First-principles data

Calculations on a neutral Pb atom on Si's site in Si(001)-(2×1):Br (slab model with a 2.36 nm² lateral cell) with r2SCAN+rVV10 yield a mean length of the Pb atom's bonds to the host (in the top atomic layer) of 2.65 Å, a mean length of the Pb atom's bonds to the host (in the second atomic layer) of 2.61 Å, a mean length of the Pb atom's bonds to the host (in the third atomic layer (between the dimer rows)) of 2.59 Å, a mean length of the Pb atom's bonds to the host (in the third atomic layer (under a dimer row)) of 2.58 Å, a mean length of the Pb atom's bonds to the host (in the fourth atomic layer (between the dimer rows)) of 2.60 Å and a mean length of the Pb atom's bonds to the host (in the fourth atomic layer (under a dimer row)) of 2.56 Å.